We ran HSE06+SOC on conduction electrons in AuSbO3 (C2/m, no. 12) and found that its S at carrier concentration 1e+18 cm⁻³ and T = 300 K is -387 μV/K, its S at carrier concentration 1e+19 cm⁻³ and T = 300 K is -197 μV/K and its S at carrier concentration 1e+20 cm⁻³ and T = 300 K is -62 μV/K. We ran HSE06+SOC on p-type transport in C10H8AgClN2 (C2/c, no. 15) and found that its S at carrier concentration 1e+18 cm⁻³ and T = 300 K is 707 μV/K, its S at carrier concentration 1e+19 cm⁻³ and T = 300 K is 509 μV/K, its S at carrier concentration 1e+20 cm⁻³ and T = 300 K is 310 μV/K and its S at carrier concentration 1e+21 cm⁻³ and T = 300 K is 108 μV/K.